DFT results

Task: estimate the r²SCAN+SOC result for the (311) surface plane of cubic In1 Pd3 (space group Pm3̄m) (film 6.0 angstroms in thickness).
Answer: work function φ 4.50 eV

Q: What does r2SCAN meta-GGA give for a Si-on-Ga substitution (Si_{Ga}) (next to 1 In, 1 S and 2 Se) in a sheet of Ga3 In1 S1 Se3 (1 of 12 replaced) (remark: doubtful)?
A: The work function φ is 3.88 eV.

Task: estimate the DFT-LDA result for the (101̄0) surface plane of α-copper gallium oxide (film 4.3 angstroms in thickness).
Answer: work function φ 5.80 eV

Q: What does DFT (PBEsol) give for the (100) surface plane of tetragonal Ge2 Mg1 Pd1 Sr1 (space group I4̄m2) (film 8.6 angstroms in thickness)?
A: The work function φ is 3.54 eV.

Task: estimate the SCAN+rVV10 result for a sheet of Hf3TiBi4 (space group Pmmn) (2 layers).
Answer: work function φ 4.58 eV

Q: What does HSEsol give for the (100) surface plane of orthorhombic Ni3 V2 (space group Cmcm) (film 19.0 angstroms in thickness) (remark: doubtful)?
A: The work function φ is 4.21 eV.

Q: What does r2SCAN meta-GGA give for the (100) surface plane of orthorhombic Ge1 La1 N1 Ni2 (space group Cmcm) (film 5.5 angstroms in thickness)?
A: The work function φ is 3.88 eV.

Task: estimate the r²SCAN+rVV10 result for the (100) surface of ScNi2Al2 (space group P4/nmm) (3.8 Å film).
Answer: work function φ 4.03 eV

Q: What does HSE12+SOC give for a (101)-oriented film of Bi1 Lu2 O2 (thickness t ≈ 7 Å (ordered-cell indices), Sc substitution at the outermost Lu sites) (remark: doubtful)?
A: The work function φ is 2.93 eV.

Q: What does BEEF-vdW give for the (100) surface plane of monoclinic Mo4 Ta2 Ti1 W2 (space group C2/m) (film 6.4 angstroms in thickness)?
A: The work function φ is 4.50 eV.

Q: What does DFT (PBEsol) give for the (010) surface plane of orthorhombic Ga2 Ir1 La5 (space group Pbam) (film 18.1 angstroms in thickness)?
A: The work function φ is 2.76 eV.

Task: estimate the HISS result for the (100) surface of HfCo4As2 (space group P42/mnm) (7.0 Å film) (remark: doubtful).
Answer: work function φ 4.51 eV

Q: What does r2SCAN meta-GGA give for the (101̄0) surface plane of hexagonal Fe3 Ga1 Ta2 (space group P6₃/mmc) (film 12.5 angstroms in thickness)?
A: The work function φ is 4.37 eV.

Q: What does r2SCAN meta-GGA give for a (100)-oriented film of Ag2 Ga1 Si1 Sr1 (thickness t ≈ 9 Å (ordered-cell indices), Au substitution at the outermost Ag sites)?
A: The work function φ is 3.52 eV.

Task: estimate the r2SCAN meta-GGA result for the (001) surface of Zr2Pd2Au (space group Cmcm) (9.7 Å film).
Answer: work function φ 4.01 eV

Task: estimate the HISS result for the (100) surface plane of tetragonal O1 Sc2 Sn2 Ti2 (space group I4/mmm) (film 10.3 angstroms in thickness).
Answer: work function φ 3.84 eV